Calculations on Mg4Au3Ga (space group R-3m) with MS-PBEl yield a volume of 17.8 Å³/atom.

Calculations on IrSiP (space group Pmn21) (+1.5% biaxial strain in the (010) plane) with PET-OMat-S (machine-learned potential) yield an energy relative to the unstrained cell of 6.578 meV/atom and a mean in-plane stress, positive in tension of 4.440 GPa.

With N12, we obtain for ordered GeS1.5Se0.5 (space group Pm) (remark: doubtful: the gap is so narrow that the bands may be inverted) a hole mass (harmonic mean over directions) of 0.537 m_e.

With r2SCAN+rVV10, we obtain for Ru6Pd5Ni (space group Immm) a density of states within about 0.4 eV of the Fermi level of 1.359 states/eV per atom.

With HSE06+D3, we obtain for Se2S (space group P21) (-3.6% biaxial strain in the (001) plane, other dimensions held) a calculated smallest direct gap of 2.464 eV, a hole mass (harmonic mean over directions) of 1.134 m_e, an energy relative to the unstrained cell of 3.683 meV/atom and a mean in-plane stress, positive in tension of -0.546 GPa.

With r2SCAN, we obtain for PtPdSi2 (space group P21/m) (-2% (100) biaxial strain) a calculated band gap of 0.00 eV.

Calculations on CsSrCO3F (space group P-6m2) with PBEsol yield a mean electron effective mass of 0.51 m_e.

With HSE06, we obtain for Cd6S5Te (space group R3) (uniaxial [1-100] strain of +0.5%) a calculated band gap of 1.88 eV.

With HSE06, we obtain for NiCo6Al (space group P4/mmm) a formation energy of -0.28 eV/atom.

Calculations on ordered Ta0.5Nb0.5Co2 (space group P63mc) with r2SCAN yield a net magnetic moment of 1.21 μB/atom.

With r2SCAN, we obtain for Ca2AgSbS4 (space group Imma) (ordered Imma structure with 46% unlike-atom pairs) a volume of 22.4 Å³/atom.

With GW (G0W0 from r2SCAN), we obtain for ZnSn2O5 (space group C2/c) a calculated band gap of 3.06 eV.